DFT results

r2SCAN-D4/SMD//B3LYP-D4 run on aqueous cleavage of the P-O bond of [PH(O)2-OCH2CH3]⁻ by acid hydrolysis with H3O⁺, direct mechanism with no adduct intermediate, 3 additional explicit waters, etchant concentration 1 mol/L (remark: this method missed its lab check) finished: effective activation Gibbs energy at 25 °C (maximum rise above the lowest preceding minimum, reactants included) = 108.0 kJ mol⁻¹, log10(k_Eyring/s⁻¹) per bond at 25 °C with 1 mol/L etchant = -6.1
DFT-LDA run on a bilayer of α-In2Se3-type Ga2Se3 (fourfold side down) on α-In2Se3-type Ga2Se3 (fourfold side up) sliding from AcBbA BcCaB to AcBbA CaAbC stacking, sites lettered from the bottom, anions in capitals (remark: not checked against measurements) finished: shear domain wall energy (Frenkel-Kontorova model) = 0.686 eV/nm, tensile domain wall energy γ_DW from the Frenkel-Kontorova model = 1.249 eV/nm, domain wall width w_tensile (FK model) = 7.33 nm
r2SCAN + dilute-defect thermodynamics with r2SCAN vibrations run on scandium trialuminide (Pm3̄m), Sc_Al center (remark: not checked against measurements) finished: log10 c_eq (per lattice site) at 400 °C, stoichiometric composition = -11.8, log10 of the equilibrium defect site fraction (per lattice site) at 400 °C, 0.2 at.% Al excess = -21.4, log10 of the equilibrium defect site fraction (per lattice site) at 400 °C, 0.2 at.% Sc excess = -2.7
HSE06 on r2SCAN geometries run on amorphous Ga-Zn oxide (Ga:Zn = 1:5), Ga atom (bonded to 4 O; 3.92 Å from the defect) at an O vacancy holding two H (charge +2; as one H on metal and a hydroxyl; the missing O was bonded to 2 Ga and 1 Zn; nearest metals Ga at 1.4 Å, Zn at 1.9 Å, Ga at 2.3 Å, Zn at 3.6 Å and Zn at 3.6 Å) (remark: such values missed their lab check; a learned potential made the glass; includes a lasting rearrangement of the glass; the sign means little, as η is near 1) finished: ⁷¹Ga quadrupolar coupling constant C_Q = 12.3 MHz
HSE06-D3(BJ)//r2SCAN+rVV10 run on otherwise H-saturated 4H-SiC(112̄0), reaction B(CH3)3(g) → B(CH3)2* + CH3* (dissociative adsorption; B(CH3)2 goes to the C atom and CH3 to the Si atom) at two bonded surface atoms (bare Si and bare C), lateral cell area of 1.07 nm² (remark: not checked against measurements) finished: adsorption energy before reaction (negative if bound) = -0.56 eV, ΔE_rxn from the separated reactants to the product = -2.26 eV
HSE06 ΔSCF on r2SCAN+rVV10 geometries run on amorphous Si₃N₄ bearing 4.3 NH₂ groups and 4.3 NH groups per square nanometer, Br atom (in Br3Hf; bonded to Hf) of reacted HfBr4 (split into Br3Hf (on N) and Br (on Si)), adsorbed at a surface density of 0.86 × 10¹⁴ per cm² (remark: its lab check passed, but had no case like this; one small patch, and a learned potential made the glass; the surface is metastable, as it has a lower form; other products may be lower) finished: Br 3d5/2 binding energy (referenced to the vacuum level of the adsorbate-free surface, calibrated to one measured line) = 72.65 eV
DFT (PBEsol) run on Cu3Au-type Pd₃Pb, r2SCAN-relaxed structure finished: Fermi velocity averaged over the Fermi surface = 2.94 ×10⁵ m/s
PBEsol (partly with r2SCAN force constants) + T-matrix and Boltzmann transport run on diamond cubic Si (Fd-3m), interstitial As, charge +1, no free-carrier scattering, 1e20 defects/cm³, 300 K, relaxation-time approximation (remark: the same calculation in r2SCAN missed its lab check on dopants that give free carriers; from a small supercell, whose images affect the defect strongly) finished: frequency at which the cumulative κ_L reaches 50% of its total = 1.2 THz, Λ_ph at 50% cumulative κ_ph = 1700 nm